Computed values

Crystal	System	Functional	Remark	Potential energy (relative to the slab at rest and the projectile far away) [eV]
bromine-terminated silicon (100) in the 2×1 reconstruction (one Br at each end of every dimer)	one impact of a neutral 25 eV Kr atom, incident along the normal, on a line that passes 0.93 Å from Br 2.1 Å above the top and 0.70 Å from Si at the top, slab at 0 K, at the moment of the greatest force on the projectile	DFT-r2SCAN	not checked against measurements; one trajectory, not a mean	10.75